Computed values

When Sc2AlGaO6 in R3 is calculated with PBE (remark: doubtful: it includes the strain energy of another functional's geometry), the enthalpy of mixing ΔH<sub>mix</sub> from the R32 end members ScAlO<sub>3</sub> and ScGaO<sub>3</sub> is -3.312 meV per atom.